{"formula": "GeS2", "sg": "No. 72", "case": "(010) surface", "xc": "r2SCAN+rVV10", "surface energy [J/m²]": 0.13}
{"formula": "FeB-type SiTh", "case": "(102) surface", "xc": "r2SCAN", "surface energy [J/m²]": 1.28}
{"formula": "wurtzite CSi", "case": "(21-30) surface", "xc": "r2SCAN+rVV10", "surface energy [J/m²]": 3.07, "lab value": "CSi (phase not stated): mean surface energy 2.8 J/m² (ceramic)"}
{"formula": "N10Si7Sr", "sg": "No. 7", "case": "(100) surface", "xc": "r2SCAN+rVV10", "surface energy [J/m²]": 1.82}
{"formula": "Fe2Zn3 intermetallic", "sg": "No. 139", "case": "(001) surface", "xc": "r2SCAN", "surface energy [J/m²]": 1.10}
{"formula": "Y2Co2Al intermetallic", "sg": "No. 71", "case": "(001) surface", "xc": "r2SCAN", "surface energy [J/m²]": 1.12}
{"formula": "antiperovskite CTlY3", "sg": "No. 221", "case": "(110) surface", "xc": "r2SCAN", "surface energy [J/m²]": 1.34}
{"formula": "Sc3RhAl3Si2 (scandium rhodium aluminum silicide)", "sg": "No. 189", "case": "(11-21) surface", "xc": "r2SCAN", "surface energy [J/m²]": 1.60}
{"formula": "MnFe7 intermetallic", "sg": "No. 229", "case": "(111) surface", "xc": "r2SCAN", "surface energy [J/m²]": 2.52}
{"formula": "Al2IrO6", "sg": "P42/mnm", "case": "(110) surface", "xc": "r2SCAN", "surface energy [J/m²]": 1.00}
{"formula": "LaMgNi4", "sg": "F-43m", "case": "(210) surface", "xc": "r2SCAN", "surface energy [J/m²]": 1.53}
{"formula": "Cr3GeN", "sg": "P-421m", "case": "(001) surface", "xc": "r2SCAN", "surface energy [J/m²]": 1.43}
{"formula": "Ti3Si (titanium silicide)", "sg": "No. 194", "case": "(10-11) surface", "xc": "r2SCAN", "surface energy [J/m²]": 2.18}
{"formula": "Co3Al2B2", "sg": "Cmmm", "case": "(101) surface", "xc": "r2SCAN", "surface energy [J/m²]": 1.80}
{"formula": "HoPt5Si", "sg": "P4/mmm", "case": "(111) surface", "xc": "r2SCAN", "surface energy [J/m²]": 1.93}
{"formula": "CsSbO2", "sg": "C2/c", "case": "(010) surface", "xc": "r2SCAN", "surface energy [J/m²]": 0.13}